DFT results

crystal; symmetry; functional; result
Cs2GeCl5I; I4mm; hybrid DFT (HSE06); computed direct band gap 2.440 eV
LaPd5Al2; I4/mmm; PET-OMat-S (machine-learned potential); formation energy per atom -0.9 eV atom⁻¹